DFT results

formula  case  method  remark  E(substitutional C) − E(most stable C state there) [eV]  excess energy of C on an interstitial site over the most favorable C configuration there [eV]
C diffusion along the coincidence interface of Cu(111) with N-terminated wurtzite AlN(000-1)  13:9 coincidence cell, rotation angle 13.9°, AlN strained by -2.2% and -2.2%  DFT-r2SCAN  this method missed its lab check; an idealized interface; the cell's two interfaces act on each other across the thin layer  0.29  0.00